First-principles data

Q: What does HSEsol give for WNbSSe3 in P3m1, No. 156 (+0.8% biaxial strain in the (0001) plane)?
A: The theoretical energy band gap is 0.00 eV.

Task: estimate the DFT-PBEsol result for Al5InSb6 in R3, No. 146.
Answer: elastic stiffness coefficient c33 105.5 GPa, elastic stiffness coefficient c44 21.56 GPa, polycrystalline Poisson's ratio ν (Hill average) 0.280, calculated Vickers hardness (empirical relation) 4.034 GPa, polycrystalline longitudinal sound velocity 4.403 km/s and aggregate shear-wave velocity VS 2.435 km/s

Q: What does DFT-PBEsol give for KHI2 in I4/mcm, No. 140?
A: The theoretical energy band gap is 3.76 eV.

Task: estimate the MACE-MPA-0 (machine-learned potential) result for Al3In3PSb5 in P3m1, No. 156.
Answer: average volume per atom 31.3 Å³ per atom